Calculated properties

Compound  Symmetry  Case  Functional  Remark  Result
lead zinc tin telluride (Pb3ZnSn2Te6)  Amm2, no. 38  constrained to the Pb3CdSn2Te6 lattice  hybrid DFT (HSE06)  doubtful  theoretical electronic band gap 0.40 eV
yttrium titanium nitride (YTi2N3)  I4/mmm, no. 139  -  SevenNet-0 (machine-learned potential)  -  lowest optical phonon frequency at Γ (imaginary shown as negative) 154.1 1/cm
In3AsSb2  P-3m1, no. 164  -  DFT-PBEsol  -  bulk elastic modulus 60 GPa
Ti-Ru-Ir compound Ti2Ru5Ir  Amm2, no. 38  -  hybrid DFT (HSE06)  -  DOS within ~0.2 eV of E_F 0.668 states/eV per atom
Mg2NiPd  Fm-3m  -  DFT (LDA)  -  mean atomic volume 14.1 Å³/atom
Cs2OsO2F4  C2/m, no. 12  [001] axis strained uniaxially by -1.2%  AM05  -  theoretical lowest direct bandgap 1.256 eV
Hf-Nb compound Hf2Nb5  R-3m, no. 166  -  MACE-MPA-0 (machine-learned potential)  -  lowest optical phonon frequency at Γ (imaginary shown as negative) 53.22 1/cm
Ta-Cu compound Ta5Cu  C2/m, no. 12  -  DFT (r2SCAN)  without LO-TO splitting  maximum zone-center phonon frequency (no LO-TO splitting) 181 1/cm
BaAgBiSeS2  Pm, no. 6  -  DFT (LDA)  doubtful: it includes the strain energy of another functional's geometry  enthalpy of mixing ΔH_mix from the P21/m end members BaAgBiSe3 and BaAgBiS3 12.55 meV per atom
Hf-Ta-Pd compound HfTaPd10  C2/m, no. 12  -  DFT (r2SCAN)  -  ΔE_f -0.53 eV per atom
Fe-Ag compound Fe4Ag5  I4/mmm, no. 139  -  MACE-MPA-0 (machine-learned potential)  -  ΔE_f 0.29 eV per atom
Cd3In2GaP3Se3  Cm  -  hybrid DFT (HSE06)  -  theoretical electronic band gap 1.41 eV